First-principles data

Calculations on Co on the Mg site in rocksalt MgO (charge +2, spin 1/2, about D3d symmetry, nucleus: Mg with 6 O at 2.07 to 2.13 Å, 2.99 Å from the atom with the most spin, mean of 12 alike) with HSE06 hybrid DFT (remark: the isotropic part lacks core polarization) yield a ²⁵Mg principal hyperfine coupling constant of smallest magnitude of -0.36 MHz, a ²⁵Mg principal hyperfine coupling constant of intermediate magnitude of -0.40 MHz and a ²⁵Mg principal hyperfine coupling constant of largest magnitude of -1.10 MHz.